When PdSnTe in Pca2₁ is calculated with DFT (r2SCAN), the colour CIELAB (L*) is 81, the colour CIELAB (a*) is 1, the colour CIELAB (b*) is 0.00 and the colour CIELAB (C*) is 1.
We ran DFT (r2SCAN) on LaCu in Cmcm and found that its colour CIELAB (L*) is 82, its colour CIELAB (a*) is -3, its colour CIELAB (b*) is 15 and its colour CIELAB (C*) is 16.
When NbMnAl₂ in P4/mmm is calculated with DFT (r2SCAN), the colour CIELAB (L*) is 78, the colour CIELAB (a*) is 1, the colour CIELAB (b*) is 0.00 and the colour CIELAB (C*) is 1.
We ran DFT (r2SCAN) on Ca₄CuIn₁₂ in Im3̄m and found that its colour CIELAB (L*) is 92, its colour CIELAB (a*) is -1, its colour CIELAB (b*) is 4 and its colour CIELAB (C*) is 4.
When Y₂OsB₆ in Pbam is calculated with DFT (r2SCAN), the colour CIELAB (L*) is 73, the colour CIELAB (a*) is -1, the colour CIELAB (b*) is 0.00 and the colour CIELAB (C*) is 1.
We ran DFT (r2SCAN) on LaAg₂Sn₂ in P2₁/m and found that its colour CIELAB (L*) is 78, its colour CIELAB (a*) is 0.00, its colour CIELAB (b*) is 1 and its colour CIELAB (C*) is 1.
We ran DFT (r2SCAN) on CoRh₃ in Pm3̄m and found that its colour CIELAB (L*) is 89, its colour CIELAB (a*) is 1, its colour CIELAB (b*) is 1 and its colour CIELAB (C*) is 1.
When Ti3Al5 in Cmmm is calculated with DFT (r2SCAN), the colour CIELAB (L*) is 77, the colour CIELAB (a*) is 2, the colour CIELAB (b*) is 2 and the colour CIELAB (C*) is 2.
We ran DFT (r2SCAN) on MgHf2Pd3 in P4/mmm and found that its colour CIELAB (L*) is 76, its colour CIELAB (a*) is 7, its colour CIELAB (b*) is 23 and its colour CIELAB (C*) is 24.
When LiSr4Ag3 in Pmm2 is calculated with DFT (r2SCAN), the colour CIELAB (L*) is 85, the colour CIELAB (a*) is 2, the colour CIELAB (b*) is 4 and the colour CIELAB (C*) is 5.
When Rh₃Pt in Pm3̄m is calculated with DFT (r2SCAN), the colour CIELAB (L*) is 92, the colour CIELAB (a*) is -1, the colour CIELAB (b*) is 3 and the colour CIELAB (C*) is 3.
We ran r2SCAN+rVV10 on SrCuAgSb2 in I-4m2 and found that its colour CIELAB (L*) is 73, its colour CIELAB (a*) is 3, its colour CIELAB (b*) is -6 and its colour CIELAB (C*) is 6.
When NbRhZn in Imm2 is calculated with DFT (r2SCAN), the colour CIELAB (L*) is 76, the colour CIELAB (a*) is 2, the colour CIELAB (b*) is 1 and the colour CIELAB (C*) is 2.
We ran DFT (r2SCAN) on CaCuSi₃ in I4mm and found that its colour CIELAB (L*) is 80, its colour CIELAB (a*) is -2, its colour CIELAB (b*) is -2 and its colour CIELAB (C*) is 3.
We ran r2SCAN+rVV10 on La₆P₅Se in C2/m and found that its colour CIELAB (L*) is 62, its colour CIELAB (a*) is 1, its colour CIELAB (b*) is 3 and its colour CIELAB (C*) is 3.
We ran DFT (r2SCAN) on Sc4Ru2PdGa in R-3m and found that its colour CIELAB (L*) is 72, its colour CIELAB (a*) is -4, its colour CIELAB (b*) is 3 and its colour CIELAB (C*) is 5.
When Ce6Mg23C in Fm-3m is calculated with DFT (r2SCAN), the colour CIELAB (L*) is 83, the colour CIELAB (a*) is 3, the colour CIELAB (b*) is -3 and the colour CIELAB (C*) is 4.
When Ba₂Pd₃PtAs₄ in P4̄m2 is calculated with DFT (r2SCAN), the colour CIELAB (L*) is 70, the colour CIELAB (a*) is 9, the colour CIELAB (b*) is 18 and the colour CIELAB (C*) is 20.
We ran DFT (r2SCAN) on TiVMoGa in F4̄3m and found that its colour CIELAB (L*) is 78, its colour CIELAB (a*) is 2, its colour CIELAB (b*) is -4 and its colour CIELAB (C*) is 4.
We ran DFT (r2SCAN) on TmAu₃Al₇ in R3̄c and found that its colour CIELAB (L*) is 81, its colour CIELAB (a*) is 0.00, its colour CIELAB (b*) is 0.00 and its colour CIELAB (C*) is 0.00.
We ran DFT (r2SCAN) on CaPd₇Bi₂ in I4/mmm and found that its colour CIELAB (L*) is 81, its colour CIELAB (a*) is -1, its colour CIELAB (b*) is 5 and its colour CIELAB (C*) is 6.
We ran DFT (r2SCAN) on Ni₄AuIn in F4̄3m and found that its colour CIELAB (L*) is 83, its colour CIELAB (a*) is -1, its colour CIELAB (b*) is 9 and its colour CIELAB (C*) is 10.
We ran DFT (r2SCAN) on CaGaGe in C2/m and found that its colour CIELAB (L*) is 78, its colour CIELAB (a*) is 0.00, its colour CIELAB (b*) is -1 and its colour CIELAB (C*) is 1.
When LaCuIn6 in P4/mmm is calculated with DFT (r2SCAN), the colour CIELAB (L*) is 84, the colour CIELAB (a*) is 1, the colour CIELAB (b*) is -3 and the colour CIELAB (C*) is 3.
We ran DFT (r2SCAN) on Ca2NiCuAs2 in P-6m2 and found that its colour CIELAB (L*) is 64, its colour CIELAB (a*) is 1, its colour CIELAB (b*) is -3 and its colour CIELAB (C*) is 3.
When BaAg₂In₄ in Cmmm is calculated with DFT (r2SCAN), the colour CIELAB (L*) is 88, the colour CIELAB (a*) is 0.00, the colour CIELAB (b*) is 1 and the colour CIELAB (C*) is 1.
When BaAg₂In₁₀ in Fmmm is calculated with DFT (r2SCAN), the colour CIELAB (L*) is 91, the colour CIELAB (a*) is 0.00, the colour CIELAB (b*) is 0.00 and the colour CIELAB (C*) is 1.
We ran DFT (r2SCAN) on Ti4Zn2N in Fd-3m and found that its colour CIELAB (L*) is 78, its colour CIELAB (a*) is 0.00, its colour CIELAB (b*) is -3 and its colour CIELAB (C*) is 3.
We ran DFT (r2SCAN) on TbIrSi₃ in I4mm and found that its colour CIELAB (L*) is 78, its colour CIELAB (a*) is 2, its colour CIELAB (b*) is 0.00 and its colour CIELAB (C*) is 2.
We ran DFT (r2SCAN) on ReRh₂Pt₂ in I4/mmm and found that its colour CIELAB (L*) is 89, its colour CIELAB (a*) is 0.00, its colour CIELAB (b*) is 3 and its colour CIELAB (C*) is 3.
When Ca₂Rh₅ZnB₂ in P4/mbm is calculated with DFT (r2SCAN), the colour CIELAB (L*) is 75, the colour CIELAB (a*) is 1, the colour CIELAB (b*) is 6 and the colour CIELAB (C*) is 6.
We ran DFT (r2SCAN) on Rh₄Si₃As in Pm and found that its colour CIELAB (L*) is 75, its colour CIELAB (a*) is -1, its colour CIELAB (b*) is -1 and its colour CIELAB (C*) is 1.